First-principles data

According to LDA, trigonal Cr1 Mn1 O6 Ti1 (P312, #149) (remark: not the ground state; doubtful: it includes the strain energy of another functional's geometry) has an E_mix (ref. TiMn₂O₆ and TiCr₂O₆, both P3̄1m) of 15.85 meV/atom.